Formula, Space group, Case, Method, Calculated surface band gap [eV]
MnCu6La4S10, P-1, "(001) surface, a half-occupied layer of S termination above Cu", r²SCAN, 1.77
BaS3, P-42_1m, "(101) surface, S termination above Ba", r2SCAN+rVV10, 1.76
Rb3Cu2Cl7, Ccce, "(010) surface, ending in Cl over Rb", r2SCAN+rVV10, 0.63
alpha-NiMoO4, C2/m, "(11-1) surface, ending in 3 O over Mo", r2SCAN+U, 2.72
Cd2Ge2AsP3, C2, "(100) surface, a half-occupied layer of P termination above CdGe", r²SCAN, 0.95
ordered Mg0.25Zn0.75O, Pmn2_1, "(010) surface, Zn2O2 termination above MgZnO2", r²SCAN, 1.65
MgZn2Te3, Cc, "(010) surface, ending in MgZnTe2 over ZnTe", r2SCAN+rVV10, 2.17
CuTe2I, P21/c, "(10-2) surface, ending in CuI over Te", r2SCAN+rVV10, 0.88
VAgCaO4, Pnma, "(010) surface, O termination above CaAgVO2", r²SCAN, 2.51
BaNpO2(PO4)·H2O, P2_1/c, "(011) surface, H (out of OH) termination above O (out of OH), NpO2 (out of NpO2H), O, H (out of NpO2H), H, H (out of OH), O (out of OH) and P", r²SCAN, 1.70
WNbBa2N5, Cmc2_1, "(100) surface, WNbBa2N5 termination above WNbBa2N5", r²SCAN, 1.79
NaLa2IrO6, P21/c, "(010) surface, ending in O over O and La", r²SCAN, 0.44
In2Te3, Imm2, "(010) surface, a half-occupied layer of Te termination above Te and In", r2SCAN+rVV10, 0.13
LaCrS3, Pnma, "(100) surface, ending in S over La", r²SCAN, 0.68
W2Ag2O7, P-1, "(010) surface, a half-occupied layer of O termination above O", r²SCAN, 1.81
CdCs3Cl5, I4/mcm, "(110) surface, a half-occupied layer of Cs2Cl2 termination above CsCl2", r2SCAN+rVV10, 3.88
BaGd2O4, Pnma, "(100) surface, ending in half a plane of Ba over O", r²SCAN, 2.34
SnMgCaO4, Imma, "(110) surface, a half-occupied layer of Ca termination above 2 O", r²SCAN, 2.88
UO2Br, Cmcm, "(010) surface, ending in Br over UO", r2SCAN+rVV10, 1.01
Ir2Y5O12, C2/m, "(11-2) surface, O termination above IrO4", r²SCAN, 0.00
BaAlF5, P212121, "(110) surface, ending in half a plane of F over F", r²SCAN, 7.83
SnCuY3S7, P6_3, "(11-20) surface, Y termination above Y and 2 S", r²SCAN, 1.37
CrMnY2O6, P2_1/c, "(010) surface, 2 O termination above Y, pattern: 2 of 2 that end so", r2SCAN+U, 1.12
ScBiSe3, P2_1/m, "(10-2) surface, Se termination above BiSe, Sc and Se", r2SCAN+rVV10, 1.16